monoclinic MgCdZn4S6 in Cm by DFT-HSE06 → calculated band gap 3.3 eV
tetragonal Mn5In2Al in I4/mmm by DFT-HSE06 → magnetization M 2.2 μB/atom
Zn2SnSiAs4 in Ama2 by DFT-r2SCAN → mean atomic volume 24 Å³/atom
orthorhombic Y2O3 in Pbca by DD-RSH-CAM → calculated E_g^dir 7.475 eV [experimental value: Y2O3 (Ia-3): band gap 5.6 eV (approximate)]